DFT results

Compound  System  Method  Remark  Result
bare W(110)  reaction Mo(NtBu)2(NMe2)2 → Mo(NtBu)(NMe2)2* + NtBu* (Mo(NtBu)2(NMe2)2 = bis(tert-butylimido)bis(dimethylamido)molybdenum) at a full inhibitor layer of butylphosphonic acid (bound by BuPO3H2 → PC4H10O3* + ½ H2; 5.4 per nm²), less one molecule per cell,, 1.48 nm² cell, gas at 10 Pa  transition-state theory on optB88-vdW//r²SCAN+rVV10  not checked against measurements; a surface atom is drawn up, over an unknown barrier; from a constrained structure, not a true saddle; the final products' energy is unknown; the reference layer relaxed to a lower form; the top may be a constrained point on the way into the layer; with estimated vibrations  log₁₀ of the net reaction rate per surface site (s⁻¹) at 150 °C, side reactions ignored -105.3; log₁₀ of the net reaction rate per surface site (s⁻¹) at 250 °C, side reactions ignored -86.4; log₁₀ of the net reaction rate per surface site (s⁻¹) at 350 °C, side reactions ignored -73.6
amorphous HfO₂ with 6.7 OH/nm²  reaction O-H* + HfCp(NMe2)3 → O-Hf(C5H5)(NMe2)2* + HNMe2 (HfCp(NMe2)3 = (cyclopentadienyl)tris(dimethylamido)hafnium) at a full inhibitor layer of (dimethylamino)trimethylsilane (bound by SiMe3(NMe2) + H* → SiC3H9* + C2H7N; 2.5 per nm²), less one molecule per cell,, 1.19 nm² supercell, gas pressure 10 Pa  transition-state theory on rev-vdW-DF2//r²SCAN+rVV10  not checked against measurements; one patch of a glass that a learned potential made; with estimated vibrations  log₁₀ of the net reaction rate per surface site (s⁻¹) at 150 °C, side reactions ignored -6.6; log₁₀ of the net reaction rate per surface site (s⁻¹) at 250 °C, side reactions ignored -6.8; log₁₀ of the net reaction rate per surface site (s⁻¹) at 350 °C, side reactions ignored -6.9
β-Si₃N₄(0001) with mixed OH/NH termination (6.0 and 6.0 groups per nm², respectively)  reaction O-H* + MoO2Br2 → O-MoOBr2(OH)*, 1.50 nm² supercell, gas pressure 10 Pa  transition-state theory on rev-vdW-DF2//r²SCAN+rVV10  this method missed its lab check on sticking probabilities; a lower path may exist; the product can fall back, so it assumes a further step that takes 1 s; the slab has a lower form; with estimated vibrations  log₁₀ of the net reaction rate per surface site (s⁻¹) at 150 °C, side reactions ignored -8.6; log₁₀ of the net reaction rate per surface site (s⁻¹) at 250 °C, side reactions ignored -9.5; log₁₀ of the net reaction rate per surface site (s⁻¹) at 350 °C, side reactions ignored -10.2; log₁₀ of the net reaction rate per surface site (s⁻¹) at 450 °C, side reactions ignored -10.6
clean Ru(0001)  reaction [C5H14NSi]* + Hf(OtBu)4 → OtBu* + [C5H14NSi]Hf(OtBu)3* (Hf(OtBu)4 = tetrakis(tert-butoxo)hafnium) at a full inhibitor layer of (dimethylamino)trimethylsilane (bound by SiMe3(NMe2) → SiC5H14N* + ½ H2; 1.9 per nm²), less one molecule per cell,, 1.57 nm² supercell, gas pressure 10 Pa  transition-state theory on optB88-vdW//r²SCAN+rVV10  not checked against measurements; from a constrained structure, not a true saddle; the final products' energy is unknown; with estimated vibrations  log₁₀ of the net reaction rate per surface site (s⁻¹) at 150 °C, side reactions ignored -21.6; log₁₀ of the net reaction rate per surface site (s⁻¹) at 250 °C, side reactions ignored -18.3; log₁₀ of the net reaction rate per surface site (s⁻¹) at 350 °C, side reactions ignored -16.2
SiOCH model surface of methylated a-SiO₂ (2.8 Si-CH₃/nm², 1.4 OH/nm²)  reaction O-H* + AlHMe2 → O-AlHMe* + CH4 (AlHMe2 = hydridodimethylaluminium), 1.45 nm² supercell, gas pressure 10 Pa  transition-state theory on optB88-vdW//r²SCAN+rVV10  r2SCAN+rVV10 missed its lab check on sticking probabilities; one patch of a glass that a learned potential made; the slab may have a lower form; with estimated vibrations  log₁₀ of the net reaction rate per surface site (s⁻¹) at 150 °C, side reactions ignored 4.5; log₁₀ of the net reaction rate per surface site (s⁻¹) at 250 °C, side reactions ignored 4.4; log₁₀ of the net reaction rate per surface site (s⁻¹) at 350 °C, side reactions ignored 4.0; log₁₀ of the net reaction rate per surface site (s⁻¹) at 450 °C, side reactions ignored 3.5
amorphous Al₂O₃ with 7.2 OH/nm²  reaction AcOH → OAc* + H* (by O-H scission; AcOH = acetic acid), 1.11 nm² supercell, gas pressure 10 Pa  transition-state theory on r²SCAN+rVV10  this method missed its lab check on sticking probabilities; includes a surface proton's move; one patch of a glass that a learned potential made; the product can fall back, so it assumes a further step that takes 1 s; the slab has a lower form  log₁₀ of the net reaction rate per surface site (s⁻¹) at 150 °C, side reactions ignored -0.1; log₁₀ of the net reaction rate per surface site (s⁻¹) at 250 °C, side reactions ignored -0.2; log₁₀ of the net reaction rate per surface site (s⁻¹) at 350 °C, side reactions ignored -2.1; log₁₀ of the net reaction rate per surface site (s⁻¹) at 450 °C, side reactions ignored -3.6
hydroxylated m-ZrO₂(-111), bridging OH coverage 4.5 nm⁻²  reaction O-H* + Ru(EtCp)(NC4H4) → O-Ru(NC4H4)* + EtCpH (Ru(EtCp)(NC4H4) = (ethylcyclopentadienyl)(pyrrolyl)ruthenium), 1.33 nm² supercell, gas pressure 10 Pa  transition-state theory on HSE06-D3(BJ)//r²SCAN+rVV10  r2SCAN+rVV10 missed its lab check on sticking probabilities; a higher saddle may lie on the way; an upper limit; with estimated vibrations  log₁₀ of the net reaction rate per surface site (s⁻¹) at 150 °C, side reactions ignored -15.9; log₁₀ of the net reaction rate per surface site (s⁻¹) at 250 °C, side reactions ignored -9.6; log₁₀ of the net reaction rate per surface site (s⁻¹) at 350 °C, side reactions ignored -5.9; log₁₀ of the net reaction rate per surface site (s⁻¹) at 450 °C, side reactions ignored -4.7
amorphous WO3 with 4.1 OH per nm² (a model of tungsten's native oxide)  reaction Hf(NMe2)4 → HfC8H24N4(H2)* (in which the surface's O-H bond parts, with what it took from the surface in brackets; Hf(NMe2)4 = tetrakis(dimethylamido)hafnium) at a full inhibitor layer of trimethoxy(propyl)silane (bound by Si(nPr)(OMe)3 + H* → SiC5H13O2* + CH4O; 2.0 per nm²), less one molecule per cell,, 1.46 nm² cell, gas at 10 Pa  transition-state theory on optB88-vdW//r²SCAN+rVV10  not checked against measurements; from a constrained structure, not a true saddle; one patch of a glass that a learned potential made; the final products' energy is unknown; with estimated vibrations  log₁₀ of the net reaction rate per surface site (s⁻¹) at 150 °C, side reactions ignored -40.2; log₁₀ of the net reaction rate per surface site (s⁻¹) at 250 °C, side reactions ignored -33.1; log₁₀ of the net reaction rate per surface site (s⁻¹) at 350 °C, side reactions ignored -28.6